Calculated properties

[DFT (r2SCAN)] a-HfO₂ covered by VY (remark: a learned potential made the glass): workfunction of the detached gate metal = 3.08 eV, work of separation with slabs frozen at the interface geometry = 3.75 J/m2
[DFT (r2SCAN)] a-ZrO₂ covered by MoNi (remark: a learned potential made the glass): workfunction of the detached gate metal = 4.28 eV, work of separation with slabs frozen at the interface geometry = 2.53 J/m2
[DFT (r2SCAN)] GaPt on amorphous ZrO2 (remark: a learned potential made the glass): workfunction of the detached gate metal = 4.47 eV, work of separation with slabs frozen at the interface geometry = 1.31 J/m2
[DFT (r2SCAN)] La3Ti on amorphous ZrO2 (remark: a learned potential made the glass): workfunction of the detached gate metal = 2.84 eV
[DFT (r2SCAN)] a-HfO₂ covered by Mo (remark: a learned potential made the glass): workfunction of the detached gate metal = 4.02 eV, work of separation with slabs frozen at the interface geometry = 2.77 J/m2
[DFT (r2SCAN)] a-ZrO₂ covered by Cu₃Hf (remark: a learned potential made the glass): workfunction of the detached gate metal = 3.88 eV, work of separation with slabs frozen at the interface geometry = 2.52 J/m2
[DFT (r2SCAN)] AuIr on amorphous HfO2 (remark: a learned potential made the glass): workfunction of the detached gate metal = 4.98 eV, work of separation with slabs frozen at the interface geometry = 0.622 J/m2
[DFT (r2SCAN)] a-Al₂O₃ covered by Ag₃W (remark: a learned potential made the glass): workfunction of the detached gate metal = 4.11 eV, work of separation with slabs frozen at the interface geometry = 0.674 J/m2
[DFT (r2SCAN)] a-ZrO₂ covered by AgRe (remark: a learned potential made the glass): workfunction of the detached gate metal = 4.01 eV, work of separation with slabs frozen at the interface geometry = 0.623 J/m2
[DFT (r2SCAN)] a-HfO₂ covered by Ta₃Pt (remark: a learned potential made the glass): workfunction of the detached gate metal = 4.09 eV, work of separation with slabs frozen at the interface geometry = 3.67 J/m2
[DFT (r2SCAN)] a-Al₂O₃ covered by Ba₃Ni (remark: a learned potential made the glass): workfunction of the detached gate metal = 2.28 eV
[DFT (r2SCAN)] a-ZrO₂ covered by Au₃Pd (remark: a learned potential made the glass): workfunction of the detached gate metal = 5.20 eV, work of separation with slabs frozen at the interface geometry = 0.659 J/m2